Calculated properties

Task: estimate the HSE06 result for Sr3CaAu2O4Cl2 (Pm).
Answer: E_mix (ref. Ca2AuO2Cl and Sr2AuO2Cl, both R-3m) 7.080 meV per atom